Computed values

Within r2SCAN+SOC, CaCrF6 (space group R-3) (remark: doubtful) is found to have a density of states within about 0.2 eV of the Fermi level of 0.926 states/eV per atom.